[r2SCAN] iron(001) surface (Fm-3m, cubic), 3.4 Å thick film (remark: doubtful): surface energy = 0.6 J m-2; vs experiment: Fe (phase not stated): mean surface energy = 2.08 J/m² (at melting point)
[PBE+D3] stishovite (SiO2) (P42/mnm), (110) surface, 11.9 Å film (remark: doubtful: it includes the strain energy of another functional's geometry): surface energy = 1.6 J m-2; vs experiment: SiO2 (amorphous): mean surface energy = 0.26 J/m² (296 K, total surface energy, anhydrous, heat of solution)